First-principles data

PdGa<sub>2</sub>O<sub>3</sub> (P2/m, monoclinic)
functional: r2SCAN
density: 7.14 g/cm³
energy relative to the most stable decomposition products: 75 meV/atom
cohesion energy: 4.71 eV atom⁻¹
DOS(E<sub>F</sub>): 0.20 per eV per atom

V<sub>2</sub>SiO<sub>4</sub> (Fd-3m, cubic)
functional: a test of r²SCAN+U's magnetic order (no splitting calculated)
remark: not an altermagnet
average altermagnetic spin splitting (HSE06): 0.000 eV

MnCo<sub>2</sub>B<sub>2</sub> (P-3m1, trigonal)
functional: r2SCAN
bulk elastic modulus: 183 GPa

Y<sub>4</sub>Co<sub>3</sub>MnO<sub>14</sub> (R-3m, rhombohedral)
functional: r²SCANh
maximum magnetic moment on an individual atom: 2.60 μB
spontaneous magnetization: 0.00 T
energy advantage of parallel spin alignment over the best alternative arrangement: -4 meV per magnetic atom

CoAs<sub>2</sub> (001) (Pnnm, orthorhombic), spin-paired calculation
functional: r2SCAN
surface energy γ: 1.35 J/m²

K<sub>4</sub>Ag<sub>3</sub>SnF<sub>14</sub> (R-3m, rhombohedral)
functional: r²SCAN, by a search for non-collinear orders
net magnetic moment (non-collinear calculation): 0.00 μB per formula unit

Nb<sub>3</sub>Fe<sub>2</sub>Pd (Fd-3m, cubic)
functional: r2SCAN
ΔE<sub>f</sub>: 0.10 eV atom⁻¹

HfIrSiTe6 (P3m1), no spin
functional: r²SCAN+rVV10
ΔE<sub>f</sub>: -0.40 eV atom⁻¹

AgSbO<sub>3</sub> (P-1, triclinic)
functional: r2SCAN
density: 6.64 g/cm³
cohesion energy: 3.89 eV atom⁻¹

CuZr<sub>2</sub>N<sub>3</sub> (Immm, orthorhombic)
functional: HSE06
calculated direct gap E<sub>g</sub>^dir: 1.75 eV

BaBiCuF<sub>7</sub> (P-1, triclinic)
functional: r2SCAN
cell volume per atom: 14.5 A^3/atom

SrCaAu<sub>2</sub>As<sub>2</sub> (Imm2, orthorhombic)
functional: r2SCAN
bulk elastic modulus: 67 GPa

YPSe3 (P21)
functional: r²SCAN+rVV10
cell volume per atom: 25.4 A^3/atom

CoMn<sub>2</sub>Br<sub>6</sub> (Pnnm, orthorhombic)
functional: r²SCAN+rVV10
maximum magnetic moment on an individual atom: 4.44 μB
spontaneous magnetization: 0.00 T
energy advantage of parallel spin alignment over the best alternative arrangement: -49 meV per magnetic atom

MnAl3Ge (Pmm2)
functional: r2SCAN
density: 4.25 g/cm³
energy relative to the most stable decomposition products: 87 meV/atom
cohesion energy: 3.67 eV atom⁻¹
DOS(E<sub>F</sub>): 0.38 per eV per atom

ZnP (Pbca), no spin
functional: r²SCAN+rVV10
density: 4.71 g/cm³
cohesion energy: 2.86 eV atom⁻¹

Cr<sub>6</sub>Pt (C2/m, monoclinic)
functional: r2SCAN
cell volume per atom: 13.5 A^3/atom

NbTcO<sub>4</sub> (I4<sub>1</sub>md, tetragonal)
functional: r2SCAN
cell volume per atom: 11.3 A^3/atom

GeB<sub>2</sub>Se<sub>5</sub> (Cmcm, orthorhombic)
functional: r²SCAN+rVV10
total magnetic moment per atom: 0.00 Bohr magnetons per atom

DyMn<sub>8</sub>Si (Cmcm, orthorhombic)
functional: r2SCAN
cell volume per atom: 16.2 A^3/atom

BaCrS<sub>3</sub> (Immm, orthorhombic)
functional: r2SCAN
ΔE<sub>f</sub>: -1.35 eV atom⁻¹

AgCuPtS<sub>2</sub> (P2<sub>1</sub>/c, monoclinic)
functional: r²SCAN+rVV10
calculated VBM–CBM gap: 0.31 eV

Lu<sub>2</sub>RuO<sub>5</sub> (P2<sub>1</sub>/c, monoclinic)
functional: r2SCAN
ΔE<sub>f</sub>: -2.82 eV atom⁻¹

Sc<sub>5</sub>Ni<sub>2</sub>Sb (I4/mcm, tetragonal)
functional: PBEsol
cell volume per atom: 19.2 A^3/atom

Li2CoSn5 (I212121)
functional: r2SCAN
maximum magnetic moment on an individual atom: 0.91 μB
spontaneous magnetization: 0.00 T
absolute value of the spin polarization at E<sub>F</sub>: 0.00 %
energy advantage of parallel spin alignment over the best alternative arrangement: -6.2 meV per magnetic atom

BiNbO<sub>4</sub> (P3, trigonal)
functional: r2SCAN
density: 4.83 g/cm³
energy relative to the most stable decomposition products: 148 meV/atom
cohesion energy: 5.50 eV atom⁻¹
measured: BiNbO4 (phase not stated): density 7.297 g/cm³ (from XRD lattice parameters)

BaCo<sub>8</sub>RuSi<sub>4</sub> (I4/mcm, tetragonal), double counting: fixed, bands: pbesol, kelvin: 600
functional: PBEsol+DMFT at 600 K with a fixed double counting
proportion of states on the magnetic ions at the poorer edge of the DMFT band gap, defined as 0 if the gap is absent or set by a broad band: 0.00 %

Ta2Co3Ni (R-3m), (10-11) surface
functional: r2SCAN
surface energy γ: 2.77 J/m²

Sc<sub>2</sub>Ga<sub>3</sub>N<sub>5</sub> (Cmc2<sub>1</sub>, orthorhombic)
functional: r2SCAN
ΔE<sub>f</sub>: -1.11 eV atom⁻¹

Co<sub>3</sub>FeF<sub>12</sub> (P-1, triclinic)
functional: r²SCAN+U
density: 3.36 g/cm³
energy relative to the most stable decomposition products: 17 meV/atom

GeTeS (P-1, triclinic)
functional: r²SCAN+rVV10
density: 4.39 g/cm³
energy relative to the most stable decomposition products: 0 meV/atom
cohesion energy: 3.44 eV atom⁻¹
measured: GeTeS (α): density 5.1 g/cm³

ZnGaAsPo (11-20) (R3m, rhombohedral)
functional: r2SCAN
surface energy γ: 0.34 J/m²